Calculated properties

Formula	System	Method	Remark	Potential energy change at 8.7 fs [eV]	Potential energy change at 17.7 fs [eV]	Potential energy change at 26.7 fs [eV]	Potential energy change at 35.7 fs [eV]	Potential energy change at 46.2 fs [eV]	Potential energy change at 56.7 fs [eV]
amorphous HfO2 with 6.7 OH per nm², then modified (added HCl: 0.8 per nm²)	recoil ejection of Cl from the surface, kick along the outward normal to the Cl atom, which has 1 Cl-Hf bond to the surface and lies 1.27 Å below the highest atom, 1.19 nm² cell at 0 K, one trajectory after a recoil of 6.928 eV	r²SCAN molecular dynamics	a learned potential made the glass	0.40	1.02	1.58	2.03	2.43	2.77